Computed values

We ran HSE06 on a film with its surfaces parallel to the (110) planes of Sc2ZnGa (around 9 Å in thickness) and found that its calculated band gap is 0.00 eV.